Calculated properties

| Compound | Case | Functional | Remark | Result |
|---|---|---|---|---|
| CH₃C(ads) on Ti₅Si₃(0001), mixed Si–Ti termination | surface cell area 1.44 nm² | optB88-vdW//rev-vdW-DF2 | not checked against measurements; the program warned about an electronic state | average formation energy per adsorbate with respect to CH₄ and H₂ gases, 0.7 adsorbates/nm² 0.71 eV |
| the gas-phase reaction CH2CHOH → C2H2 + H2O | - | ωB97M(2)//PBE0-D3(BJ) | the same calculation in ωB97M-V missed its lab check on main-group barriers | activation enthalpy at 298 K (one step) 328.3 kJ/mol |
| SiO₂ with an amorphous structure | one CH4 molecule, saddle point at a single cell's diffusion bottleneck, in an Si9O9 ring, centered 2.59 Å from the closest atom of the guest-free glass, closest contact d(H–O) = 2.31 Å | r²SCAN+rVV10 | a learned potential made the glass | harmonic wavenumber ν̃ of the highest-frequency guest mode in a rigid glass matrix 3180 1/cm; ω_harm of the guest (2nd highest mode, fixed host) 3170 1/cm; 3rd highest harmonic eigenfrequency of the guest with the glass immobilised 3150 1/cm; harmonic wavenumber ν̃ of the 4th highest guest mode in a rigid glass matrix 3040 1/cm; harmonic wavenumber ν̃ of the 5th highest guest mode in a rigid glass matrix 1560 1/cm; harmonic wavenumber ν̃ of the 6th highest guest mode in a rigid glass matrix 1550 1/cm |
| adsorbed CH₂CHCHCH₂O on Ru(101̄5) | - | optB88-vdW//rev-vdW-DF2 | the same calculation in rev-vdW-DF2 missed its lab check | formation energy (gas-phase references: CH₄, H₂O, H₂) 1.99 eV |